Computed values

the Sr$_3$Ca$_4$Zn (110) surface [#123] (5.5 Å thin film) was studied in PET-MAD-S 1.6 (machine-learned potential), where its surface energy equals 0.45 J/m2.
Within r2SCAN+rVV10, a Bi dopant on a Cd site (BiCd) in CdCrF$_6$ [#148] (1/4 substitution) is found to have a net spin moment of the cell of 9 μB and a largest spin moment on one atom of 1.995 μB.
Within optB88-vdW, neutral antisite In on the P sublattice (InP) (site 1 of 3) in In$_6$N$_2$P$_3$Sb [#6] (24-atom simulation cell) is found to have a density of states within about 0.4 eV of the Fermi level of 0.259 states/eV per atom.
the beta-SrHN (010) surface (5.8 Å thin film) was studied in DFT (r2SCAN), where its ionization potential equals 2.78 eV.
Within HSE12s, the (100) surface of Y2HfGa2 [P4/mbm] (14.5 Å film) is found to have a density of states within about 0.2 eV of the Fermi level of 0.849 states/eV per atom.
Within PET-OMAD-S (machine-learned potential), the La$_2$Au (001) surface [#62] (18.8 Å thin film) is found to have a surface energy of 0.77 J/m2.
CaLaAgTe3 [P21/m] was studied in DFT (PBEsol), where its hole mass (harmonic mean over directions) equals 0.353 m_e.
A Ni dopant on a Pt site (NiPt) in WPt$_4$ [#12] (1/24 substitution) was studied in DFT (PBEsol), where its substitution energy equals 0.11 eV.